Relaxed structures from a DFT study of AlCpCl2 adsorbed on Al-terminated Ni2Al3(10-11)

They can include metastable forms and reference structures, such as a clean host or a free molecule. Learned potentials proposed many of the starting structures, and made any amorphous part.

A slab (Al61C5Cl2H5Ni30), relaxed in rev-vdW-DF2 with the first 50 atoms held:
103
Lattice="11.7163 0 0 -5.5533 10.3166 0 0 0 27.5" pbc="T T F"
Al 5.361 1.13 6
Al 1.908 3.193 6
Al -1.546 5.256 6
Al 6.716 7.32 6
Al 3.262 9.383 6
Al 2.685 0.572 6.108
Al 8.154 1.882 6.054
Al -0.769 2.635 6.108
Al 4.7 3.946 6.054
Al 7.493 4.698 6.108
Al 1.246 6.009 6.054
Al 4.039 6.762 6.108
Al -2.208 8.072 6.054
Al 0.585 8.825 6.108
Al 6.055 10.136 6.054
Ni 9.837 0.777 7.418
Ni 6.383 2.841 7.418
Ni 2.929 4.904 7.418
Ni -0.524 6.967 7.418
Ni -3.978 9.031 7.418
Ni 7.162 0.221 7.528
Ni 3.708 2.284 7.528
Ni 0.254 4.348 7.528
Ni -3.2 6.411 7.528
Ni 5.063 8.474 7.528
Al 2.598 0.427 8.839
Al -0.856 2.49 8.839
Al 7.407 4.553 8.839
Al 3.953 6.617 8.839
Al 0.499 8.68 8.839
Al 5.391 1.179 8.892
Al 8.184 1.932 8.946
Al 1.937 3.243 8.892
Al 4.73 3.995 8.946
Al -1.517 5.306 8.892
Al 1.276 6.059 8.946
Al 6.746 7.369 8.892
Al -2.178 8.122 8.946
Al 3.292 9.433 8.892
Al 6.085 10.185 8.946
Ni 7.074 0.074 10.257
Ni 3.62 2.138 10.257
Ni 0.166 4.201 10.257
Ni -3.287 6.264 10.257
Ni 4.975 8.328 10.257
Ni 0.945 1.582 10.366
Ni 9.207 3.645 10.366
Ni 5.753 5.708 10.366
Ni 2.299 7.771 10.366
Ni -1.155 9.835 10.366
Al 8.107 1.821 11.648
Al -2.243 7.999 11.639
Al 5.996 10.04 11.623
Al 2.627 0.478 11.733
Al -0.835 2.532 11.732
Al 1.984 3.328 11.656
Al 4.647 3.85 11.713
Al 7.424 4.573 11.733
Al 1.201 5.926 11.674
Al 3.984 6.665 11.75
Al 6.783 7.4 11.749
Al 0.511 8.7 11.721
Al 5.445 1.223 11.755
Al -1.499 5.364 11.763
Al 3.3 9.486 11.757
Ni 9.867 0.873 13.244
Ni 0.798 1.339 13.15
Ni 3.003 4.999 13.183
Ni 5.642 5.53 13.216
Ni 2.193 7.584 13.227
Ni -3.916 9.099 13.225
Ni -1.29 9.664 13.239
Ni 6.387 2.977 13.321
Ni 9.121 3.437 13.266
Ni -0.422 7.042 13.299
Al 1.955 3.147 14.2
Al 5.196 1.246 14.413
Al 7.913 1.566 14.393
Al -1.438 5.189 14.435
Al 6.709 7.31 14.42
Al -2.371 7.736 14.387
Al 0.636 8.976 14.447
Al 3.265 9.364 14.438
Al 5.865 9.82 14.384
Al 7.567 4.788 14.477
Al 2.614 0.543 14.566
Al -0.699 2.598 14.571
Al 1.201 5.735 14.58
Al 4.042 6.755 14.62
Al 4.542 3.917 14.83
Al 1.893 2.531 16.622
C 3.871 6.141 16.574
C 4.1 4.598 16.753
Cl 2.448 0.346 17.035
Cl -0.405 2.295 17.006
C 2.461 6.358 16.965
H 1.984 7.344 16.973
H 4.558 6.77 17.171
H 4.99 4.406 17.374
C 1.865 5.23 17.443
C 2.813 4.075 17.499
H 0.843 5.193 17.83
H 3.011 3.812 18.559

A slab (Al61C5Cl2H5Ni30), relaxed in rev-vdW-DF2 with the first 50 atoms held:
103
Lattice="11.7163 0 0 -5.5533 10.3166 0 0 0 27.5" pbc="T T F"
Al 5.361 1.13 6
Al 1.908 3.193 6
Al -1.546 5.256 6
Al 6.716 7.32 6
Al 3.262 9.383 6
Al 2.685 0.572 6.108
Al 8.154 1.882 6.054
Al -0.769 2.635 6.108
Al 4.7 3.946 6.054
Al 7.493 4.698 6.108
Al 1.246 6.009 6.054
Al 4.039 6.762 6.108
Al -2.208 8.072 6.054
Al 0.585 8.825 6.108
Al 6.055 10.136 6.054
Ni 9.837 0.777 7.418
Ni 6.383 2.841 7.418
Ni 2.929 4.904 7.418
Ni -0.524 6.967 7.418
Ni -3.978 9.031 7.418
Ni 7.162 0.221 7.528
Ni 3.708 2.284 7.528
Ni 0.254 4.348 7.528
Ni -3.2 6.411 7.528
Ni 5.063 8.474 7.528
Al 2.598 0.427 8.839
Al -0.856 2.49 8.839
Al 7.407 4.553 8.839
Al 3.953 6.617 8.839
Al 0.499 8.68 8.839
Al 5.391 1.179 8.892
Al 8.184 1.932 8.946
Al 1.937 3.243 8.892
Al 4.73 3.995 8.946
Al -1.517 5.306 8.892
Al 1.276 6.059 8.946
Al 6.746 7.369 8.892
Al -2.178 8.122 8.946
Al 3.292 9.433 8.892
Al 6.085 10.185 8.946
Ni 7.074 0.074 10.257
Ni 3.62 2.138 10.257
Ni 0.166 4.201 10.257
Ni -3.287 6.264 10.257
Ni 4.975 8.328 10.257
Ni 0.945 1.582 10.366
Ni 9.207 3.645 10.366
Ni 5.753 5.708 10.366
Ni 2.299 7.771 10.366
Ni -1.155 9.835 10.366
Al 8.105 1.8 11.635
Al 4.64 3.876 11.642
Al 6.022 10.049 11.643
Al 2.614 0.443 11.714
Al 5.408 1.236 11.749
Al -0.835 2.522 11.714
Al 7.425 4.586 11.714
Al -1.486 5.358 11.734
Al 1.179 5.921 11.691
Al 3.959 6.638 11.714
Al -2.253 7.971 11.691
Al 0.519 8.713 11.747
Al 3.334 9.475 11.748
Al 1.969 3.286 11.762
Al 6.769 7.418 11.763
Ni 0.834 1.403 13.191
Ni 9.087 3.443 13.185
Ni 5.649 5.526 13.191
Ni 2.197 7.598 13.197
Ni -1.259 9.663 13.198
Ni 9.914 0.862 13.252
Ni 6.422 2.949 13.252
Ni 2.937 5.017 13.303
Ni -0.472 7.053 13.283
Ni -3.882 9.091 13.305
Al 5.342 1.136 14.431
Al 7.966 1.568 14.385
Al 1.827 3.23 14.449
Al 4.505 3.683 14.408
Al -1.549 5.246 14.383
Al 6.785 7.266 14.45
Al 3.276 9.369 14.429
Al 5.916 9.84 14.409
Al 2.723 0.672 14.458
Al -0.754 2.696 14.479
Al 7.543 4.742 14.478
Al 4.11 6.843 14.457
Al 0.622 8.888 14.562
Al 1.133 5.898 14.657
Al -2.252 7.915 14.655
Cl 1.161 6.106 16.962
Cl -2.077 8.019 16.965
Al 0.419 8.56 17.069
H 8.536 0.271 17.631
H 6.123 1.461 17.77
C 2.098 10.184 18.12
C 6.383 0.491 18.19
C 2.003 8.907 18.714
H 2.802 8.175 18.804
C -0.066 9.929 18.838
H -1.117 10.114 19.045
C 0.652 8.729 19.169
H 0.27 7.886 19.742

A slab (Al61C5Cl2H5Ni30), relaxed in rev-vdW-DF2 with the first 50 atoms held:
103
Lattice="11.7163 0 0 -5.5533 10.3166 0 0 0 27.5" pbc="T T F"
Al 5.361 1.13 6
Al 1.908 3.193 6
Al -1.546 5.256 6
Al 6.716 7.32 6
Al 3.262 9.383 6
Al 2.685 0.572 6.108
Al 8.154 1.882 6.054
Al -0.769 2.635 6.108
Al 4.7 3.946 6.054
Al 7.493 4.698 6.108
Al 1.246 6.009 6.054
Al 4.039 6.762 6.108
Al -2.208 8.072 6.054
Al 0.585 8.825 6.108
Al 6.055 10.136 6.054
Ni 9.837 0.777 7.418
Ni 6.383 2.841 7.418
Ni 2.929 4.904 7.418
Ni -0.524 6.967 7.418
Ni -3.978 9.031 7.418
Ni 7.162 0.221 7.528
Ni 3.708 2.284 7.528
Ni 0.254 4.348 7.528
Ni -3.2 6.411 7.528
Ni 5.063 8.474 7.528
Al 2.598 0.427 8.839
Al -0.856 2.49 8.839
Al 7.407 4.553 8.839
Al 3.953 6.617 8.839
Al 0.499 8.68 8.839
Al 5.391 1.179 8.892
Al 8.184 1.932 8.946
Al 1.937 3.243 8.892
Al 4.73 3.995 8.946
Al -1.517 5.306 8.892
Al 1.276 6.059 8.946
Al 6.746 7.369 8.892
Al -2.178 8.122 8.946
Al 3.292 9.433 8.892
Al 6.085 10.185 8.946
Ni 7.074 0.074 10.257
Ni 3.62 2.138 10.257
Ni 0.166 4.201 10.257
Ni -3.287 6.264 10.257
Ni 4.975 8.328 10.257
Ni 0.945 1.582 10.366
Ni 9.207 3.645 10.366
Ni 5.753 5.708 10.366
Ni 2.299 7.771 10.366
Ni -1.155 9.835 10.366
Al 8.115 1.8 11.616
Al 4.631 3.854 11.63
Al 6.004 10.052 11.625
Al 2.621 0.449 11.699
Al 5.422 1.224 11.74
Al 7.422 4.562 11.676
Al 1.175 5.911 11.731
Al 3.952 6.64 11.691
Al 6.769 7.417 11.72
Al -2.246 7.974 11.676
Al 0.487 8.667 11.731
Al 3.318 9.474 11.725
Al -0.82 2.559 11.762
Al 1.961 3.272 11.805
Al -1.498 5.347 11.856
Ni 5.653 5.543 13.087
Ni 9.887 0.826 13.188
Ni 0.834 1.415 13.164
Ni 6.422 2.945 13.217
Ni 9.095 3.424 13.206
Ni 2.981 4.977 13.216
Ni 2.205 7.632 13.18
Ni -3.941 9.091 13.185
Ni -1.261 9.658 13.196
Ni -0.447 7.108 13.626
Al 7.89 1.476 14.334
Al 5.181 1.252 14.401
Al 4.599 3.826 14.43
Al 7.508 4.768 14.4
Al 6.674 7.288 14.387
Al 3.394 9.319 14.397
Al 5.968 9.902 14.408
Al 2.643 0.543 14.451
Al 4.08 6.753 14.451
Al -2.466 7.896 14.519
Al 0.744 9.116 14.461
Al -0.867 2.427 14.625
Al 2.006 3.107 14.565
Al -1.608 5.185 14.6
Al 1.343 5.887 14.652
C 1.122 3.637 16.331
Al -0.503 7.271 16.344
C -0.382 3.244 16.386
C -1.137 4.589 16.525
C 1.166 5.174 16.561
Cl -2.477 8.318 16.912
Cl 0.888 8.96 16.921
H -2.101 4.486 17.049
H 1.683 3.095 17.115
H 2.047 5.501 17.139
H -0.578 2.581 17.25
C -0.172 5.561 17.206
H -0.175 5.481 18.31

A slab (Al61C5Cl2H5Ni30), relaxed in rev-vdW-DF2 with the first 50 atoms held:
103
Lattice="11.7163 0 0 -5.5533 10.3166 0 0 0 27.5" pbc="T T F"
Al 5.361 1.13 6
Al 1.908 3.193 6
Al -1.546 5.256 6
Al 6.716 7.32 6
Al 3.262 9.383 6
Al 2.685 0.572 6.108
Al 8.154 1.882 6.054
Al -0.769 2.635 6.108
Al 4.7 3.946 6.054
Al 7.493 4.698 6.108
Al 1.246 6.009 6.054
Al 4.039 6.762 6.108
Al -2.208 8.072 6.054
Al 0.585 8.825 6.108
Al 6.055 10.136 6.054
Ni 9.837 0.777 7.418
Ni 6.383 2.841 7.418
Ni 2.929 4.904 7.418
Ni -0.524 6.967 7.418
Ni -3.978 9.031 7.418
Ni 7.162 0.221 7.528
Ni 3.708 2.284 7.528
Ni 0.254 4.348 7.528
Ni -3.2 6.411 7.528
Ni 5.063 8.474 7.528
Al 2.598 0.427 8.839
Al -0.856 2.49 8.839
Al 7.407 4.553 8.839
Al 3.953 6.617 8.839
Al 0.499 8.68 8.839
Al 5.391 1.179 8.892
Al 8.184 1.932 8.946
Al 1.937 3.243 8.892
Al 4.73 3.995 8.946
Al -1.517 5.306 8.892
Al 1.276 6.059 8.946
Al 6.746 7.369 8.892
Al -2.178 8.122 8.946
Al 3.292 9.433 8.892
Al 6.085 10.185 8.946
Ni 7.074 0.074 10.257
Ni 3.62 2.138 10.257
Ni 0.166 4.201 10.257
Ni -3.287 6.264 10.257
Ni 4.975 8.328 10.257
Ni 0.945 1.582 10.366
Ni 9.207 3.645 10.366
Ni 5.753 5.708 10.366
Ni 2.299 7.771 10.366
Ni -1.155 9.835 10.366
Al 8.095 1.808 11.643
Al 4.636 3.882 11.642
Al -2.234 7.986 11.642
Al 6.018 10.048 11.643
Al 2.624 0.445 11.712
Al 5.407 1.24 11.746
Al -0.836 2.523 11.708
Al 7.41 4.585 11.712
Al 1.189 5.913 11.691
Al 6.792 7.412 11.747
Al 3.329 9.495 11.717
Al 1.968 3.28 11.753
Al -1.499 5.351 11.752
Al 3.971 6.663 11.752
Al 0.531 8.719 11.752
Ni 9.899 0.88 13.229
Ni 0.839 1.382 13.195
Ni 9.082 3.457 13.195
Ni 2.96 4.986 13.249
Ni 5.616 5.536 13.244
Ni -0.467 7.033 13.249
Ni -1.241 9.632 13.243
Ni 6.431 2.937 13.254
Ni 2.184 7.579 13.252
Ni -3.916 9.118 13.254
Al 5.398 1.095 14.427
Al 7.999 1.606 14.424
Al 1.872 3.189 14.437
Al 4.51 3.648 14.403
Al -1.532 5.223 14.435
Al 6.668 7.335 14.428
Al -2.38 7.763 14.403
Al 3.259 9.38 14.365
Al 5.884 9.867 14.424
Al 2.747 0.655 14.455
Al -0.729 2.702 14.458
Al 7.537 4.792 14.455
Al 1.115 5.788 14.609
Al 4 6.729 14.632
Al 0.574 8.774 14.633
Cl 3.91 6.637 16.919
Cl 0.527 8.657 16.916
Al 1.292 6.074 17.127
H -1.214 4.285 17.836
H 1.17 3.033 17.94
C 0.946 4.015 18.35
C -0.309 4.673 18.299
C -0.161 5.96 18.87
C 1.881 4.887 18.959
H -0.935 6.718 18.956
H 2.935 4.684 19.13
C 1.204 6.109 19.279
H 1.636 6.972 19.781

A slab (Al61C5Cl2H5Ni30), relaxed in rev-vdW-DF2 with the first 50 atoms held:
103
Lattice="11.7163 0 0 -5.5533 10.3166 0 0 0 27.5" pbc="T T F"
Al 5.361 1.13 6
Al 1.908 3.193 6
Al -1.546 5.256 6
Al 6.716 7.32 6
Al 3.262 9.383 6
Al 2.685 0.572 6.108
Al 8.154 1.882 6.054
Al -0.769 2.635 6.108
Al 4.7 3.946 6.054
Al 7.493 4.698 6.108
Al 1.246 6.009 6.054
Al 4.039 6.762 6.108
Al -2.208 8.072 6.054
Al 0.585 8.825 6.108
Al 6.055 10.136 6.054
Ni 9.837 0.777 7.418
Ni 6.383 2.841 7.418
Ni 2.929 4.904 7.418
Ni -0.524 6.967 7.418
Ni -3.978 9.031 7.418
Ni 7.162 0.221 7.528
Ni 3.708 2.284 7.528
Ni 0.254 4.348 7.528
Ni -3.2 6.411 7.528
Ni 5.063 8.474 7.528
Al 2.598 0.427 8.839
Al -0.856 2.49 8.839
Al 7.407 4.553 8.839
Al 3.953 6.617 8.839
Al 0.499 8.68 8.839
Al 5.391 1.179 8.892
Al 8.184 1.932 8.946
Al 1.937 3.243 8.892
Al 4.73 3.995 8.946
Al -1.517 5.306 8.892
Al 1.276 6.059 8.946
Al 6.746 7.369 8.892
Al -2.178 8.122 8.946
Al 3.292 9.433 8.892
Al 6.085 10.185 8.946
Ni 7.074 0.074 10.257
Ni 3.62 2.138 10.257
Ni 0.166 4.201 10.257
Ni -3.287 6.264 10.257
Ni 4.975 8.328 10.257
Ni 0.945 1.582 10.366
Ni 9.207 3.645 10.366
Ni 5.753 5.708 10.366
Ni 2.299 7.771 10.366
Ni -1.155 9.835 10.366
Al -2.234 7.991 11.646
Al 6.011 10.05 11.635
Al 2.613 0.425 11.697
Al 8.086 1.793 11.67
Al -0.839 2.51 11.684
Al 4.645 3.875 11.653
Al 7.392 4.565 11.706
Al -1.5 5.358 11.736
Al 1.184 5.91 11.685
Al 3.968 6.647 11.724
Al 3.338 9.49 11.717
Al 5.401 1.241 11.774
Al 1.969 3.281 11.762
Al 6.786 7.404 11.773
Al 0.535 8.745 11.781
Ni 9.112 3.494 13.138
Ni 9.881 0.903 13.22
Ni 0.84 1.388 13.17
Ni 5.614 5.541 13.25
Ni -0.474 7.012 13.217
Ni 2.177 7.601 13.167
Ni 6.451 2.904 13.328
Ni 2.97 5.003 13.259
Ni -3.936 9.124 13.272
Ni -1.222 9.637 13.287
Al 3.137 9.461 14.339
Al 2.751 0.678 14.415
Al -0.696 2.713 14.426
Al 4.511 3.636 14.398
Al 7.56 4.827 14.427
Al -1.51 5.22 14.416
Al -2.395 7.745 14.388
Al 5.835 9.881 14.404
Al 5.467 1.049 14.519
Al 1.893 3.189 14.45
Al 3.992 6.862 14.542
Al 6.642 7.348 14.474
Al 8.164 1.837 14.576
Al 1.148 5.812 14.626
Al 0.508 8.572 14.747
Al 7.396 0.028 16.578
C 1.32 6.453 16.558
C 0.825 7.922 16.738
Cl 8.57 1.997 16.977
H 3.408 5.632 16.976
C 2.757 6.513 16.951
Cl 5.361 0.894 17.085
H 0.765 5.728 17.186
H -0.153 7.979 17.24
C 3.105 7.721 17.475
C 1.946 8.642 17.562
H 4.096 7.965 17.864
H 1.691 8.836 18.624
